Computed values

- quartz (silica) (space group P3_221), point defect Y_Si: r2SCAN with HSE06 band edges + a polaron self-interaction correction (remark: a charge may not be stable; this method missed its lab check on levels) 0–0 transition energy for electron capture starting from charge state 0 4.98 eV, relaxation energy E_rel (electron capture, initial charge 0) 2.41 eV, average phonon energy ⟨ħω⟩ for electron trapping at a defect of charge 0 60 meV, classical electron capture barrier ΔE_b (initial charge 0) 0.69 eV, emission linewidth at 300 K for electron capture by the 0 charge state 0.99 eV
- baddeleyite (zirconia), point defect Cr_i: DFT-HSE06 (remark: a lower state may be missing; this method missed its lab check on levels) 0–0 transition energy for electron capture starting from charge state +3 3.02 eV, relaxation energy E_rel (electron capture, initial charge +3) 1.56 eV, average phonon energy ⟨ħω⟩ for electron trapping at a defect of charge +3 55 meV, lower-bound Huang-Rhys factor for capture of an electron by the defect with charge +3 28.3, classical electron capture barrier ΔE_b (initial charge +3) 0.34 eV, E_em (radiative e⁻ capture, initial charge +3) 1.46 eV
- ZnTe (space group F-43m), interstitial Cu: r2SCAN+rVV10 with HSE06 band edges (remark: a lower state may be missing; the guest may have taken a host atom's site) no-phonon line energy for hole trapping by the defect in charge state -1 1.76 eV, lattice relaxation energy for hole capture by the -1 charge state 0.17 eV, mean energy of the phonons coupled to hole capture by a centre of charge -1 19 meV, S (Huang–Rhys, lower bound) for h⁺ capture at q = -1 8.9, classical barrier for nonradiative hole capture in charge state -1 3.73 eV, photoluminescence linewidth at 300 K for recombination of a valence-band hole with the defect in charge state -1 0.23 eV
- cubic ordered Ga0.25Al0.75P (space group P-43m), point defect Mo_Al, alloy with an ordered atomic arrangement: DFT-HSE06 no-phonon line energy for hole trapping by the defect in charge state 0 1.27 eV, lattice relaxation energy for hole capture by the 0 charge state 0.12 eV, luminescence band maximum for radiative capture of a hole by the defect with charge 0 1.15 eV, photoluminescence linewidth at 300 K for recombination of a valence-band hole with the defect in charge state 0 0.18 eV
- GeAsSe (space group Pnna), interstitial Ni: r2SCAN+rVV10 with HSE06 band edges (remark: a lower state may be missing) 0–0 transition energy for electron capture starting from charge state +1 1.37 eV, relaxation energy E_rel (electron capture, initial charge +1) 0.27 eV, emission linewidth at 300 K for electron capture by the +1 charge state 0.28 eV
- α-quartz GeO2 (space group P3121), Sn on Ge's site: r2SCAN with HSE06 band edges + a polaron self-interaction correction 0–0 transition energy for electron capture starting from charge state +1 4.51 eV, relaxation energy E_rel (electron capture, initial charge +1) 1.33 eV, average phonon energy ⟨ħω⟩ for electron trapping at a defect of charge +1 52 meV, lower-bound Huang-Rhys factor for capture of an electron by the defect with charge +1 25.4, classical electron capture barrier ΔE_b (initial charge +1) 1.89 eV, emission linewidth at 300 K for electron capture by the +1 charge state 0.71 eV
- monoclinic Al3YN4 (space group Cm), point defect O_i, alloy with an ordered atomic arrangement: r2SCAN with HSE06 band edges (remark: a lower state may be missing) no-phonon line energy for hole trapping by the defect in charge state -2 2.12 eV, lattice relaxation energy for hole capture by the -2 charge state 0.83 eV, mean energy of the phonons coupled to hole capture by a centre of charge -2 37 meV, S (Huang–Rhys, lower bound) for h⁺ capture at q = -2 22.7, classical barrier for nonradiative hole capture in charge state -2 0.50 eV, photoluminescence linewidth at 300 K for recombination of a valence-band hole with the defect in charge state -2 0.53 eV
- β-gallium oxide, point defect Ti_Ga, Wyckoff position 4i, 6-fold coordinated by O, average bond length 2.00 Å: DD-RSH-CAM (remark: this method missed its lab check on levels) no-phonon line energy for hole trapping by the defect in charge state 0 4.26 eV, lattice relaxation energy for hole capture by the 0 charge state 1.15 eV, mean energy of the phonons coupled to hole capture by a centre of charge 0 78 meV, S (Huang–Rhys, lower bound) for h⁺ capture at q = 0 14.8, classical barrier for nonradiative hole capture in charge state 0 2.10 eV, luminescence band maximum for radiative capture of a hole by the defect with charge 0 3.11 eV
- 2H-WS2 (space group P63/mmc), Bi on W's site: DFT-HSE06 (remark: not converged with the cell's size; a charge may not be stable; a lower state may be missing; this method missed its lab check on levels) no-phonon line energy for hole trapping by the defect in charge state -2 1.30 eV, lattice relaxation energy for hole capture by the -2 charge state 0.07 eV, luminescence band maximum for radiative capture of a hole by the defect with charge -2 1.24 eV, photoluminescence linewidth at 300 K for recombination of a valence-band hole with the defect in charge state -2 0.14 eV
- α-alumina, point defect H_O: r2SCAN with HSE06 band edges (remark: the carriers may be the host's own; a charge may not be stable; this method missed its lab check on levels) no-phonon line energy for hole trapping by the defect in charge state 0 7.04 eV, lattice relaxation energy for hole capture by the 0 charge state 1.94 eV, mean energy of the phonons coupled to hole capture by a centre of charge 0 112 meV, S (Huang–Rhys, lower bound) for h⁺ capture at q = 0 17.4, classical barrier for nonradiative hole capture in charge state 0 3.36 eV, photoluminescence linewidth at 300 K for recombination of a valence-band hole with the defect in charge state 0 1.11 eV
- 2H-WSe2 (space group P63/mmc), interstitial Ni: DFT-HSE06 (remark: a lower state may be missing; this method missed its lab check on levels) 0–0 transition energy for electron capture starting from charge state +1 0.99 eV, relaxation energy E_rel (electron capture, initial charge +1) 0.16 eV, average phonon energy ⟨ħω⟩ for electron trapping at a defect of charge +1 25 meV, lower-bound Huang-Rhys factor for capture of an electron by the defect with charge +1 6.5, classical electron capture barrier ΔE_b (initial charge +1) 1.03 eV, E_em (radiative e⁻ capture, initial charge +1) 0.82 eV
- monoclinic ordered Ga0.125Al0.875N (space group Cm), point defect B_i, alloy with an ordered atomic arrangement: DFT-HSE06 (remark: a lower state may be missing; this method missed its lab check on levels) no-phonon line energy for hole trapping by the defect in charge state +1 2.81 eV, lattice relaxation energy for hole capture by the +1 charge state 1.25 eV, mean energy of the phonons coupled to hole capture by a centre of charge +1 89 meV, S (Huang–Rhys, lower bound) for h⁺ capture at q = +1 14.0, classical barrier for nonradiative hole capture in charge state +1 0.48 eV, luminescence band maximum for radiative capture of a hole by the defect with charge +1 1.56 eV
- zinc-blende indium arsenide (space group F-43m), point defect N_i: DD-RSH-CAM (remark: a lower state may be missing; this method missed its lab check on levels) no-phonon line energy for hole trapping by the defect in charge state 0 0.36 eV
- molybdenite (molybdenum disulfide) (space group P6_3/mmc), point defect Hf_Mo: DFT-HSE06 no-phonon line energy for hole trapping by the defect in charge state -2 0.73 eV, lattice relaxation energy for hole capture by the -2 charge state 0.02 eV, luminescence band maximum for radiative capture of a hole by the defect with charge -2 0.71 eV, photoluminescence linewidth at 300 K for recombination of a valence-band hole with the defect in charge state -2 0.08 eV
- alpha-silicon nitride (space group P31c), point defect Pb_Si, 6c Wyckoff site, 4 N neighbors, mean distance 1.74 Å: r2SCAN with HSE06 band edges 0–0 transition energy for electron capture starting from charge state -1 3.32 eV, relaxation energy E_rel (electron capture, initial charge -1) 0.98 eV, average phonon energy ⟨ħω⟩ for electron trapping at a defect of charge -1 89 meV, lower-bound Huang-Rhys factor for capture of an electron by the defect with charge -1 11.1, classical electron capture barrier ΔE_b (initial charge -1) 1.39 eV, emission linewidth at 300 K for electron capture by the -1 charge state 0.72 eV
- diamond (carbon), point defect Te_C: r2SCAN with HSE06 band edges (remark: an unsure finite-size correction) no-phonon line energy for hole trapping by the defect in charge state +1 3.11 eV, lattice relaxation energy for hole capture by the +1 charge state 0.55 eV, mean energy of the phonons coupled to hole capture by a centre of charge +1 89 meV, S (Huang–Rhys, lower bound) for h⁺ capture at q = +1 6.2, classical barrier for nonradiative hole capture in charge state +1 2.99 eV, photoluminescence linewidth at 300 K for recombination of a valence-band hole with the defect in charge state +1 0.54 eV